{"compound": "NiTiTeO6", "space_group": "P312", "system": "temperature: 300", "method": "r²SCAN+U", "four-phonon scattering fraction for heat-carrying modes at room temperature from the Boltzmann transport equation with r2SCAN+U [%]": 5.6, "thermal-conductivity-weighted median phonon mean free path Λ50 at room temperature (Boltzmann transport, r2SCAN with Hubbard U) [nm]": 34.7}
{"compound": "tetragonal SrPrCoO₄", "space_group": "I4mm, No. 107", "method": "r²SCAN+U", "four-phonon scattering fraction for heat-carrying modes at room temperature from the Boltzmann transport equation with r2SCAN+U [%]": 5.3, "Δκ_lat/κ_lat on full isotopic enrichment of every element (r2SCAN+U, 300 K) [%]": 0.16}
{"compound": "monoclinic NaNiO₂", "system": "temperature: 300, grain: 20", "method": "r²SCAN+U", "four-phonon scattering fraction for heat-carrying modes at room temperature from the Boltzmann transport equation with r2SCAN+U [%]": 8.2, "thermal-conductivity-weighted median phonon mean free path Λ50 at room temperature (Boltzmann transport, r2SCAN with Hubbard U) [nm]": 18.6}
{"compound": "monoclinic WO₃", "space_group": "P2₁/c, No. 14", "method": "r²SCAN+U", "four-phonon scattering fraction for heat-carrying modes at room temperature from the Boltzmann transport equation with r2SCAN+U [%]": 8.5}